DFT results

At the r2SCAN level, Ni3IrGe4 (Pm) shows an ε2^inter(0.5 eV) of 47, an ε2^inter(0.75 eV) of 31, an ε2^inter(1 eV) of 27, an ε2^inter(1.25 eV) of 27, an ε2^inter(1.5 eV) of 25 and an ε2^inter(2 eV) of 20.